DFT results

crystal & symmetry & system & method & remark & result \\
\hline
C18H12N6NiS4 & P-1 & at 2 GPa & DFT-LDA & - & calculated energy band gap 0.96 eV \\
rhombohedral AgI$_{3}$ & R$\bar{3}$m & - & GW (G0W0@HSE06) & - & calculated energy band gap 1.57 eV \\
rhombohedral Na$_{2}$SrBe$_{2}$F$_{8}$ & R$\bar{3}$m & - & HSE06 hybrid DFT & doubtful & m$_{h}$* (harmonic average over directions) 3.896 m_0 \\
orthorhombic InAl$_{3}$N$_{2}$As$_{2}$ & Cmm2 & - & vdW-DF2 & - & near-Fermi-level density of states (DOS, window half-width ≈ 0.2 eV) 0.229 states/eV per atom \\
cubic InNiF$_{3}$ & Pm$\bar{3}$m & - & r2SCAN meta-GGA & - & E$_{f}$ -2.03 eV per atom \\
TiSi2-type RuAl$_{2}$ & - & under biaxial strain of -2% in the (001) plane & HSE06 hybrid DFT & - & V/N 13.2 Å³ per atom \\
NiSi2 & Fm-3m & +0.75% biaxial strain in the (001) plane & GFN1-xTB (tight binding) & without LO-TO splitting & highest optical phonon frequency at Γ 210 cm-1 \\
monoclinic Sr$_{4}$CaSnS$_{6}$ & C2/m & - & r2SCAN meta-GGA & doubtful & m$_{h}$* (harmonic average over directions) 2.675 m_0 \\
C4Br4S3 & P-1 & on the lattice of C4Cl4S3 & HSE06+D3(BJ) & - & calculated energy band gap 2.38 eV \\
monoclinic Hf$_{2}$V$_{6}$SiGe$_{3}$ & C2 & - & DFT (PBEsol) & - & E$_{f}$ -0.34 eV per atom \\
orthorhombic HfZr$_{2}$Ru$_{4}$Ge$_{4}$ & Immm & - & DFT-LDA & - & near-Fermi-level density of states (DOS, window half-width ≈ 0.4 eV) 0.681 states/eV per atom \\
rhombohedral KTlBr$_{2}$ & R$\bar{3}$m & - & SOGGA11-X & without LO-TO splitting & highest optical phonon frequency at Γ 122 cm-1 \\